[DD-PBE0] one added water molecule (whole or as two hydroxyls) in amorphous In-Zn oxide (In:Zn = 1:5), at a site beside a void where it rests at charge 0 as two hydroxyls, with O bonded to Zn at 1.94 Å, Zn at 2.08 Å, Zn at 2.12 Å, and O bonded to Zn at 1.95 Å, Zn at 1.99 Å, Zn at 2.44 Å (remark: a learned potential made the glass; not checked against measurements, and a related check on crystals missed; one site in one model; includes a lasting rearrangement of the glass): energy of the hydroxyl pair with respect to the undissociated molecule = -0.92 eV
[r2SCAN+rVV10] non-crystalline Al2O3 with 7.2 surface OH groups per square nanometer, GeH4 adsorbed, 1.11 nm² supercell (remark: not checked against measurements; includes a surface proton's move; one patch of a glass that a learned potential made; the slab has a lower form): molecular ΔE_ads (negative for binding) = -0.43 eV
[PBEsol] Σ21 (111) twist grain boundary in fcc Ag (remark: not checked against measurements): work of separation per unit area = 1.78 J m⁻²
[harmonic transition-state theory on rev-vdW-DF2] Al(C2H5)3I* + TiI3* → Al(C2H5)2I* + Ti(C2H5)I3* on Al3Ti(110) (Al termination) (remark: this method missed its lab check on barriers; the barrier may be too low, as DFT didn't follow the whole path): log10 of the forward reaction rate per site in s⁻¹ at unit coverages and 200 °C = 5.6, log10 of the forward reaction rate per site in s⁻¹ at unit coverages and 300 °C = 6.7, log10 of the forward reaction rate per site in s⁻¹ at unit coverages and 400 °C = 7.5, log10 of the backward rate constant in site⁻¹ s⁻¹ at 300 °C and unit coverages = 4.3
[r2SCAN+rVV10] self-diffusion in the ruthenium crystal lattice (remark: the same calculation in r2SCAN missed its lab check): E_a (diffusion, incl. any defect formation) = 5.51 eV
[LAK on r2SCAN geometries] In-Ga-O in the amorphous phase (In:Ga at. ratio 3:1), O atom (bonded to 3 In; 2.59 Å from the defect) at interstitial H (charge -1; as a hydroxyl; nearest metals In at 2.4 Å, In at 2.5 Å, In at 2.6 Å, Ga at 2.9 Å and In at 2.9 Å) (remark: such values missed their lab check; a learned potential made the glass; it may ionize in a larger cell; metals trap two of the electrons, and in HSE06 such forms are almost never as stable as charge +1): NQCC C_Q for ¹⁷O = 4.23 MHz
[r2SCAN+rVV10 on rescaled rev-vdW-DF2 geometries] W in place of one Si atom 4.6 Å below the Si-terminated NiSi2(111) surface, W relaxes off the site (remark: the same calculation in rev-vdW-DF2 missed its lab check on pure metals): substitution energy E_sub (W on the Si site, elemental solid reference states) = 1.82 eV
[RPBE//rev-vdW-DF2] MoOBr4* dissociation to MoBr4* + O* over the hexagonal MoSi2(10-11) surface with Si termination (remark: this method puts whole depositions too far uphill; the surface itself rearranges): surface reaction energy ΔE, each adsorbate in its own cell = -0.59 eV
[r2SCAN-D4//PBE0-D3(BJ)] gas-phase reaction SiI3OCH(CH3)2 → SiI2OCH(CH3)2 + I (remark: not checked against measurements): Δ_rH(298 K) = 274.7 kJ mol⁻¹
[HSE06-D3(BJ)//r2SCAN+rVV10] non-crystalline InGaZnO4 with 6.9 surface OH per nm², reaction O-H* + ZnEt2 → O-ZnEt* + C2H6 (first ligand exchange), 1.16 nm² surface cell (remark: not checked against measurements; one patch of a glass that a learned potential made): ΔE_ads before reaction (negative if bound) = -1.27 eV, overall reaction energy, from separated reactants to separated products = -1.49 eV, energy change from the separated reactants to the separated products, at the energetically preferred site found = -1.66 eV, E(adsorbed products) − E(separated reactants), before desorption = -1.86 eV, E_des (product) = 0.37 eV
[transition-state theory on optB88-vdW//r2SCAN+rVV10] methylated amorphous SiO2 with 2.8 Si-CH3/nm² and 1.4 OH/nm² (model of SiOCH), reaction O-H* + SiMe3Cl → O-SiMe3* + HCl (SiMe3Cl = chlorotrimethylsilane), surface cell area 1.45 nm², p = 10 Pa (remark: r2SCAN+rVV10 missed its lab check on sticking probabilities; one patch of a glass that a learned potential made; the slab may have a lower form): Arrhenius activation energy E_a with the adsorbed state as initial state, T = 250 °C = 1.33 eV, decadic logarithm of the rate coefficient in s⁻¹ for reaction out of the adsorbed state at 250 °C = -1.1, log10(k_−1/s⁻¹) for the reverse step at 250 °C = -2.3, log10 γ (γ = reaction probability per collision) at 250 °C = -10.9
[LDA] Gd-doped wurtzite GaN with Gd on 16.7% of cation sites, (0001) film, equibiaxial strain -1%, one SQS realization (Ga40Gd8N48), lowest unconstrained path found for polarization switching in 48 f.u. (remark: not checked against measurements): energy barrier to polarisation reversal, ΔE_b = 98.1 meV per formula unit